formula & symmetry & system & lab value & method & result \\
\hline
Sc$_{9}$Ir$_{4}$Ge & P6$_{3}$/mmc & - & - & DFT-r2SCAN & ρ 7.52 g/cc; E$_{compound}$ − E$_{competing}$ phases 120 meV per atom; cohesive energy 5.67 eV per atom; total density of states (TDOS) at E$_{F}$ 0.83 per eV per atom \\
AgTiF$_{6}$ & C2 & - & - & r2SCAN+U & ρ 3.77 g/cc; total density of states (TDOS) at E$_{F}$ 0.05 per eV per atom \\
Ni$_{3}$MnCl$_{8}$ & R$\bar{3}$m & - & - & r2SCAN+U & ρ 3.25 g/cc; E$_{compound}$ − E$_{competing}$ phases 9 meV per atom \\
TbMg$_{7}$ & Im$\bar{3}$m & - & - & DFT-PBE & ρ 2.80 g/cc; E$_{compound}$ − E$_{competing}$ phases 40 meV per atom; total density of states (TDOS) at E$_{F}$ 0.57 per eV per atom \\
GaCr4Se8 & F-43m & - & - & DFT-r2SCAN & ρ 5.35 g/cc; E$_{compound}$ − E$_{competing}$ phases 4 meV per atom; cohesive energy 3.63 eV per atom; total density of states (TDOS) at E$_{F}$ 0.64 per eV per atom \\
YbHgPb & P6$_{3}$/mmc & - & - & DFT-r2SCAN & ρ 11.97 g/cc; E$_{compound}$ − E$_{competing}$ phases 111 meV per atom; cohesive energy 2.17 eV per atom; total density of states (TDOS) at E$_{F}$ 0.74 per eV per atom \\
FeO(OH) & Pmn2$_{1}$ & - & FeO(OH) (goethite (α), Pnma): density = 4.3 g/cm³ & r2SCAN+U & ρ 4.46 g/cc \\
NaLi$_{2}$Si & F$\bar{4}$3m & - & - & DFT-PBE & ρ 1.46 g/cc; E$_{compound}$ − E$_{competing}$ phases 219 meV per atom; cohesive energy 2.19 eV per atom; total density of states (TDOS) at E$_{F}$ 0.47 per eV per atom \\
SbSCl$_{7}$ & P$\bar{1}$ & - & - & r2SCAN+D4 & ρ 2.62 g/cc; E$_{compound}$ − E$_{competing}$ phases 64 meV per atom \\
CsRbBa2Br6 & Immm & - & - & DFT-r2SCAN & ρ 3.54 g/cc; E$_{compound}$ − E$_{competing}$ phases 66 meV per atom; cohesive energy 3.63 eV per atom \\
AuSr$_2$N & Cmcm, orthorhombic & - & - & DFT-PBE & ρ 6.68 g/cc; E$_{compound}$ − E$_{competing}$ phases 16 meV per atom; cohesive energy 3.52 eV per atom; total density of states (TDOS) at E$_{F}$ 0.09 per eV per atom \\
KSn$_{2}$Cl$_{5}$ & I4/mcm & - & - & r2SCAN+rVV10 & ρ 3.50 g/cc; E$_{compound}$ − E$_{competing}$ phases -16 meV per atom; cohesive energy 3.32 eV per atom \\
TiVTe & F$\bar{4}$3m & - & - & DFT-PBE & ρ 6.15 g/cc; E$_{compound}$ − E$_{competing}$ phases 665 meV per atom; cohesive energy 4.17 eV per atom; total density of states (TDOS) at E$_{F}$ 1.33 per eV per atom \\
Tl$_{2}$PdSe$_{2}$ & Pbam & - & - & r2SCAN+rVV10 & ρ 8.82 g/cc; E$_{compound}$ − E$_{competing}$ phases -4 meV per atom; cohesive energy 3.34 eV per atom \\
Ti3Sn & Cmcm & no spin & Ti3Sn (P63/mmc): density = 6 g/cm³ & DFT-r2SCAN & ρ 6.09 g/cc; total density of states (TDOS) at E$_{F}$ 0.67 per eV per atom \\
NbVCl$_{6}$ & P$\bar{3}$1m & - & - & r2SCAN+rVV10 & ρ 3.06 g/cc; E$_{compound}$ − E$_{competing}$ phases 25 meV per atom; cohesive energy 4.10 eV per atom \\